Simulation summary

When the reaction P=O + HF → P(F)-OH of one molecule with one P=O bond in P2O5-SiO2 glass with an atomic ratio Si:P of 8:1 (model composition Si32P4O74) (at one representative 1.45 Å bond, attacked P with P–O bond lengths of 1.45, 1.55, 1.55 and 1.59 Å, double-bonded O bound to 1 P) is calculated with PBE0-D3(BJ) on r2SCAN+rVV10 geometries (remark: barely checked against measurements; the glass is a bond-switching model; probably about 0.2 eV too low, to judge by coupled cluster on molecules), the transition-state energy relative to the gas-phase molecule and pristine glass is 0.74 eV and the activation energy Ea from the lowest-energy pre-reaction state at the bond is 1.37 eV.
We ran scalar-relativistic MP2 on an isolated neutral Se–Sb atom pair (lowest-energy state found, zero impact parameter, as a function of c.m. collision energy) (remark: not checked against measurements) and found that its internuclear separation at closest approach for E = 1 eV is 1.873 Å, its internuclear separation at closest approach for E = 3 eV is 1.806 Å, its internuclear separation at closest approach for E = 10 eV is 1.652 Å, its internuclear separation at closest approach for E = 30 eV is 1.440 Å, its internuclear separation at closest approach for E = 100 eV is 1.158 Å and its internuclear separation at closest approach for E = 300 eV is 0.913 Å.